Calculated properties

Compound	System	Functional	Remark	Result
amorphous InGaZnO4 quenched at 270 K/ps	In atom (neighbours O at 2.06, 2.15, 2.20, 2.37 and 2.37 Å; nearest metal Ga at 3.30 Å; 4.27 Å from the defect) at an O vacancy (charge +1; the missing O was bonded to 1 In and 2 Zn; nearest metals Zn at 1.9 Å, Zn at 2.0 Å, In at 2.7 Å, Ga at 3.6 Å and Zn at 3.6 Å)	DFT (r2SCAN)	not checked against measurements; a learned potential made the glass; this method's Ga and In couplings were 30 to 70% too small in two measured radicals; the isotropic part lacks core polarization; this form is never the stable one in HSE06	¹¹⁵In isotropic hyperfine coupling constant 65.9 MHz; ¹¹⁵In hyperfine coupling tensor principal component (smallest in magnitude) 64.9 MHz; ¹¹⁵In A-tensor principal value (middle by absolute value) 65.0 MHz; ¹¹⁵In hyperfine interaction along the principal axis of strongest coupling 67.7 MHz
formation of Al(N(CH3)3)* and H* from AlH(N(CH3)3)* on the (110) face of tungsten	-	RPBE//rev-vdW-DF2	-	activation energy from the adsorbed reactant 0.12 eV
dissociative electron attachment to gas-phase FeF2 yielding FeF⁻ + F	-	r2SCAN-D4//ωB97X-D3(BJ)	not checked against measurements	thermodynamic threshold energy at 0 K 4.35 eV
Hf0.5Zr0.5O2 (polar orthorhombic, No. 29) doped with La and Ta on 6.25% and 6.25% of the cation sites respectively	σ = 0, Hf14Zr14La2Ta2O64 SQS (one configuration), homogeneous P reversal through Pbcm, O anions traversing the metal planes	DFT (r2SCAN)	not checked against measurements	energy barrier for polarization reversal 145.6 meV per formula unit; end-point energy difference of the switching path (final minus initial) at fixed dopant arrangement 0.9 meV per formula unit; spontaneous polarization P_s (half the switched charge along c) 69.3 μC cm⁻²
Al,Y-codoped polar orthorhombic (Pca2_1) ZrO2 with Al on 3.12% and Y on 3.12% of the cation sites and compensating vacancies on 1.56% of the O sites	σ = 0, Zr30AlYO63 SQS (one configuration), homogeneous P reversal through Pbcm, O anions traversing the metal planes	r2SCAN+rVV10	-	average relative displacement of anions and cations on polarization reversal 0.755 Å; average effective charge carried by an anion during switching -2.01 e
gaseous HfH3(SH)⁺	doublet, rearranged, cation of: trihydrido(sulfanyl)hafnium	ωB97X-D3(BJ)	-	zero-point energy 0.804 eV; lowest harmonic vibrational wavenumber 193 cm⁻¹; highest harmonic frequency 3556 cm⁻¹
polar orthorhombic (Pca21) Hf0.5Zr0.5O2 with Zn on 3.12% of the cation sites and compensating vacancies on 1.56% of the O sites	(001) film at -2% biaxial strain, one quasi-random Zr16Hf15ZnO63 cell	DFT (LDA)	not checked against measurements	average clamped static dielectric constant 22.5; static relative permittivity ε_r along the film normal at constant strain 25.5; average ion-clamped dielectric constant ε_∞ 5.31; static dielectric constant for E ∥ a (long axis), clamped cell 19.1; ε_b at fixed strain (static) 23.0; polar-axis (c) static dielectric constant, strain-clamped 25.5
reaction Rh(EtCp)(cod)* + O* → Rh(cyclo[CH2CH2CHCHCH2CHCHCH])(EtCp)* + OH* on Rh(111)	cod: 1,5-cyclooctadiene	rev-vdW-DF2	this method puts whole depositions too far uphill	reaction energy with each species adsorbed separately -1.48 eV